First-principles data

| Crystal | Symmetry | Theory | Computed bandgap energy [eV] |
|---|---|---|---|
| orthorhombic NaScTiO4 | Pmc21 | DD-r²SCANH | 5.02 |